Simulation summary

SnSi₇C₆Ge₂ in Pm, point defect Fe_Si (site 6 of 7), Fe doping level: 14.3% | r2SCAN+rVV10 | DOS within ~0.4 eV of EF 0.131 states/eV per atom | spin polarization near the Fermi level 8.94 %
RuCoAl₂ intermetallic in Fm3̄m, point defect Zn_Ru, 1/8 substitution | DFT (r2SCAN) | DOS within ~0.4 eV of EF 0.309 states/eV per atom
Co3RhAl4 in Im-3m | DFT (PBE) | DOS within ~0.4 eV of EF 0.421 states/eV per atom
titanium sulfide (TiS) in P6̄m2 | DFT (r2SCAN) | DOS within ~0.4 eV of EF 0.269 states/eV per atom
SnHfS₂Se₂, point defect Cl_S in a sheet, Cl doping level: 8.33% | DFT (PBEsol) | DOS within ~0.4 eV of EF 0.098 states/eV per atom
Co₂Al intermetallic in P3̄m1, point defect Va_Al[0], calculated in a cell of 36 atoms | DFT (LDA) | DOS within ~0.4 eV of EF 1.149 states/eV per atom | spin polarization near the Fermi level -52.19 % | total magnetic moment per cell 21.2 Bohr magnetons | maximum spin magnetic moment on a single atom 1.594 Bohr magnetons
W₄S₃Te₅ in Pm | r2SCAN+rVV10 | DOS within ~0.4 eV of EF 0.232 states/eV per atom
TaNbW2S8 in Cmm2 | DFT (PBE) | DOS within ~0.4 eV of EF 0.425 states/eV per atom
zirconium molybdenum nitride (ZrMoN₂) in P6̄m2 | DFT (PBEsol) | DOS within ~0.4 eV of EF 0.410 states/eV per atom
Ni₂GeSi in P2₁/m, point defect Ni_Ge[0], calculated in a cell of 32 atoms | DFT (PBE) | DOS within ~0.4 eV of EF 0.410 states/eV per atom
Li₃Mg₃Hg₂ intermetallic in P6̄m2, point defect Al_Hg (site 2 of 2), 1/6 substitution | rSCAN (remark: doubtful) | DOS within ~0.4 eV of EF 0.316 states/eV per atom
hafnium zirconium vanadium telluride (HfZrV₂Te₈) in P2/m | DFT (LDA) | DOS within ~0.4 eV of EF 0.686 states/eV per atom | maximum spin magnetic moment on a single atom 0.002 Bohr magnetons | spin polarization near the Fermi level 42.56 %
VNbS₂Se₂, two-dimensional crystal | PW91 | DOS within ~0.4 eV of EF 0.585 states/eV per atom | spin polarization near the Fermi level 23.59 % | maximum spin magnetic moment on a single atom 1.030 Bohr magnetons
hafnium nitride (Hf₄N₃) in I4/mmm, point defect Bi_Hf (5-fold site), Bi doping level: 5% | DFT (PBEsol) | DOS within ~0.4 eV of EF 0.444 states/eV per atom
titanium tin niobium sulfide (TiSn₂NbS₈) in P3m1, point defect As_S (site 2 of 8), As doping level: 12.5% | optB88-vdW | DOS within ~0.4 eV of EF 0.345 states/eV per atom
Si₃CGe₂ in Cm | DFT (PBE) | DOS within ~0.4 eV of EF 0.082 states/eV per atom
strontium titanium rhenium oxide (Sr₂TiReO₆) in Fm3̄m, point defect Ca_Sr, 1/8 substitution | DFT (r2SCAN) | DOS within ~0.4 eV of EF 0.213 states/eV per atom | spin polarization near the Fermi level 24.64 % | total magnetic moment per cell 9.309 Bohr magnetons | maximum spin magnetic moment on a single atom 1.799 Bohr magnetons
LuCu4Al8 in Immm | DFT (r2SCAN) | DOS within ~0.4 eV of EF 0.252 states/eV per atom
titanium molybdenum sulfide (TiMoS₄) in P6̄m2, point defect S_Ti[0], calculated in a cell of 24 atoms | GFN1-xTB (tight binding) (remark: doubtful: it relaxed to a cell whose proportions differ from the given one's by over 8%) | DOS within ~0.4 eV of EF 0.222 states/eV per atom
Li2MgTl in Fm-3m, Zn substituting for Tl, 25% Zn | DFT (PBE) (remark: doubtful) | DOS within ~0.4 eV of EF 0.339 states/eV per atom
Sn₅GeSi₄ in Cm, point defect Geᵢ[0], calculated in a cell of 30 atoms | DFT (PBEsol) | DOS within ~0.4 eV of EF 0.365 states/eV per atom
MoSi₂C₃ in P3m1 | WC | DOS within ~0.4 eV of EF 0.336 states/eV per atom
Si6CGe5 in Cm, Sn substituting for Si (site 3 of 6), 1 in 18 | DFT (r2SCAN) | DOS within ~0.4 eV of EF 0.079 states/eV per atom
Al₂Cu intermetallic in P3̄m1 | DFT (PBEsol) | DOS within ~0.4 eV of EF 0.265 states/eV per atom